DFT results

Within HSE, TaCo₄Al₅(101) (space group P4/mmm) (8.3 Å thin film) is found to have a work function of 3.9 eV.
Y₃AgPd₂Si₂Ge (space group Amm2) was studied in PET-OMat-S (machine-learned potential), where its volume equals 20 Å³/atom.